Formula, Functional, Remark, Bond dissociation energy at 0 K [eV]
gas-phase dissociation PMe2(NCO) → PMe2 + NCO, r²SCAN-D4//ωB97X-D3(BJ), not checked against measurements, 3.70
Cl atom loss from gaseous TaCl5 to form TaCl4, B2GP-PLYP-D3(BJ)//ωB97X-D3(BJ), not checked against measurements, 3.73